compound, space group, system, theory, result
FeBi2Ba3O9, P-3m1, -, r2SCAN+U, states at Fermi level with spin-orbit coupling 0.08 per eV per atom
HoAuSn, F-43m, electrons, hybrid DFT (HSE06), highest power factor over relaxation time (300 K) 15 ×10¹⁰ W/(m K² s); highest power factor over relaxation time (600 K) 37 ×10¹⁰ W/(m K² s); highest power factor over relaxation time (900 K) 60 ×10¹⁰ W/(m K² s)